First-principles data

- NaIn2I2Cl [C2/c]: SCAN (remark: doubtful: it includes the strain energy of another functional's geometry) formation energy per atom -1.07 eV atom⁻¹
- Ag2AlCa2 [Immm]: PET-OMAD-S (machine-learned potential) formation energy per atom -0.33 eV atom⁻¹
- ordered Ta0.8Nb0.2N [P-6m2]: OFR2 formation energy per atom -1.40 eV atom⁻¹
- Al2InN3Ti6 [C2/m]: DFT-r2SCAN formation energy per atom -1.21 eV atom⁻¹
- Pb3Se2Sn2Te3 [R3m]: DFT-r2SCAN formation energy per atom -0.47 eV atom⁻¹
- LaO2SbY [I4mm]: SCAN (remark: doubtful: it includes the strain energy of another functional's geometry) formation energy per atom -3.00 eV atom⁻¹
- Zn4SSe2Te [Amm2]: DFT (LDA) formation energy per atom -0.64 eV atom⁻¹
- Al2S2Se [I4_1md]: DFT-PBEsol formation energy per atom -0.98 eV atom⁻¹
- Ag2Cu2YZn2 [Imm2]: r2SCAN+rVV10 formation energy per atom -0.18 eV atom⁻¹
- Ag2CdSiS4 [Pmn21]: PET-OMat-S (machine-learned potential) formation energy per atom -0.47 eV atom⁻¹
- Pt3Rh [P4/mmm]: SevenNet-l3i5 (machine-learned potential) formation energy per atom -0.01 eV atom⁻¹
- ordered Ti2In0.5Ga0.5 [C2/m]: DFT-PBEsol formation energy per atom -0.28 eV atom⁻¹
- Ag2BaHfS4 [I222]: rev-vdW-DF2 formation energy per atom -1.26 eV atom⁻¹
- CoRuV6 [Pm-3]: DFT-HSE06 formation energy per atom -0.20 eV atom⁻¹
- CoNiW2Sb4 [P-3m1]: DFT-r2SCAN formation energy per atom 0.28 eV atom⁻¹
- LaLuV2O8 [I-4m2]: DFT-PBEsol formation energy per atom -3.04 eV atom⁻¹